With r2SCAN meta-GGA, we obtain for a Zn atom (bonded to 4 O at 1.93 to 2.11 Å) in non-crystalline Ga-Zn oxide of metal composition Ga:Zn = 2:1 (melt-quench model no. 8, without defects) (remark: such values missed their lab check; a learned potential made the glass) a quadrupole coupling C_Q of ⁶⁷Zn of 20.4 MHz and a field-gradient asymmetry η of 0.25.
Calculations on a Zn atom (bonded to 5 O; 3.50 Å from the defect) at interstitial H (charge -1; as H on metal; nearest metals Ga at 1.6 Å, Ga at 2.3 Å, Ga at 2.5 Å, Ga at 2.7 Å and Ga at 3.0 Å) in amorphous multicomponent oxide with In, Ga and Zn cations in a mole ratio of 2:3:1 with r2SCAN meta-GGA (remark: such values missed their lab check; a learned potential made the glass; usually not the lowest form at this charge) yield a quadrupole coupling C_Q of ⁶⁷Zn of -24.0 MHz and a field-gradient asymmetry η of 0.84.
With r2SCAN meta-GGA, we obtain for a Zn atom (bonded to 4 O; 2.24 Å from the defect) at two interstitial H from a split H2 (charge 0; as one H on metal and a hydroxyl; the metals nearest to either H are Zn at 1.7 Å, Zn at 1.8 Å, Zn at 2.2 Å, In at 2.6 Å and In at 2.8 Å) in amorphous In-Ga-Zn oxide (In:Ga:Zn = 2:1:3) (remark: such values missed their lab check; a learned potential made the glass) a quadrupole coupling C_Q of ⁶⁷Zn of 15.2 MHz and a field-gradient asymmetry η of 0.42.
With LAK on r²SCAN geometries, we obtain for a Zn atom (bonded to 5 O; 3.92 Å from the defect) at an O vacancy holding two H (charge 0; as two H on metals; the missing O was bonded to 4 Zn; nearest metals Zn at 1.9 Å, Zn at 1.9 Å, Zn at 2.3 Å, Zn at 2.4 Å and Zn at 3.1 Å) in non-crystalline In-Zn oxide of metal composition In:Zn = 1:5 (remark: such values missed their lab check; a learned potential made the glass; the sign means little, as η is near 1) a quadrupole coupling C_Q of ⁶⁷Zn of 9.9 MHz.
With HSE06 on r²SCAN geometries, we obtain for a Zn atom (bonded to 5 O; 3.61 Å from the defect) at an O vacancy holding one H (charge +1; as H on metal; the missing O was bonded to 1 Ga and 3 Zn; nearest metals Zn at 1.8 Å, Zn at 1.9 Å, Zn at 2.8 Å, Ga at 3.0 Å and Zn at 3.2 Å) in non-crystalline Ga-Zn oxide of metal composition Ga:Zn = 1:2 (remark: such values missed their lab check; a learned potential made the glass; includes a lasting rearrangement of the glass) a quadrupole coupling C_Q of ⁶⁷Zn of 14.6 MHz.
Calculations on a Zn atom (bonded to 4 O at 1.85 to 2.10 Å) in non-crystalline Ga-Zn oxide of metal composition Ga:Zn = 1:1 (melt-quench model no. 3, without defects) with HSE06 on r²SCAN geometries (remark: such values missed their lab check; a learned potential made the glass) yield a quadrupole coupling C_Q of ⁶⁷Zn of 29.1 MHz.
With r2SCAN meta-GGA, we obtain for a Zn atom (bonded to 4 O at 1.92 to 2.01 Å) in non-crystalline In-Zn oxide of metal composition In:Zn = 1:1 (melt-quench model no. 6, without defects) (remark: such values missed their lab check; a learned potential made the glass) a quadrupole coupling C_Q of ⁶⁷Zn of 20.3 MHz and a field-gradient asymmetry η of 0.83.
With HSE06 on r²SCAN geometries, we obtain for a Zn atom (bonded to 3 O and 1 H; to 4 O without the defect; 1.80 Å from the defect) at an O vacancy holding one H (charge -1; as H on metal; the missing O was bonded to 1 Ga and 3 Zn; nearest metals Zn at 1.6 Å, Zn at 1.8 Å, Ga at 1.9 Å, Zn at 2.0 Å and In at 3.4 Å) in amorphous form of InGaZnO<sub>4</sub> (remark: such values missed their lab check; a learned potential made the glass; metals trap two of the electrons, and in HSE06 such forms are almost never as stable as charge +1; the sign means little, as η is near 1) a quadrupole coupling C_Q of ⁶⁷Zn of -20.9 MHz.
With LAK on r²SCAN geometries, we obtain for a Zn atom (bonded to 4 O; 2.81 Å from the defect) at an O vacancy holding one H (charge +1; as H on metal; the missing O was bonded to 1 Ga and 3 Zn; nearest metals Ga at 1.8 Å, Zn at 2.0 Å, Zn at 2.3 Å, Zn at 2.8 Å and Ga at 3.4 Å) in amorphous In-Ga-Zn oxide (In:Ga:Zn = 1:3:6) (remark: such values missed their lab check; a learned potential made the glass) a quadrupole coupling C_Q of ⁶⁷Zn of 30.2 MHz.
With r2SCAN meta-GGA, we obtain for a Zn atom (bonded to 4 O at 1.92 to 2.15 Å) in amorphous multicomponent oxide with In, Ga and Zn cations in a mole ratio of 5:1:6 (melt-quench model no. 7, without defects) (remark: such values missed their lab check; a learned potential made the glass) a quadrupole coupling C_Q of ⁶⁷Zn of -23.1 MHz and a field-gradient asymmetry η of 0.74.
With LAK on r²SCAN geometries, we obtain for a Zn atom (bonded to 4 O; 3.29 Å from the defect) at an O vacancy with one H 3.8 Å away (charge -1; as H on metal; the missing O was bonded to 1 In, 1 Ga and 2 Zn; the metals nearest to the vacant site are Zn at 1.6 Å, In at 1.6 Å, Zn at 2.1 Å, Zn at 2.4 Å and Ga at 2.9 Å) in amorphous In-Ga-Zn oxide (In:Ga:Zn = 1:1:4) (remark: such values missed their lab check; a learned potential made the glass; it may ionize in a larger cell; metals trap two of the electrons, and in HSE06 such forms are almost never as stable as charge +1) a quadrupole coupling C_Q of ⁶⁷Zn of 13.4 MHz.
With LAK on r²SCAN geometries, we obtain for a Zn atom (bonded to 5 O; 3.19 Å from the defect) at an O vacancy holding one H (charge +1; as H on metal; the missing O was bonded to 1 In, 2 Ga and 1 Zn; nearest metals Ga at 1.8 Å, In at 2.3 Å, Ga at 2.8 Å, Zn at 2.9 Å and Zn at 3.2 Å) in amorphous multicomponent oxide with In, Ga and Zn cations in a mole ratio of 1:4:1 (remark: such values missed their lab check; a learned potential made the glass) a quadrupole coupling C_Q of ⁶⁷Zn of -16.9 MHz.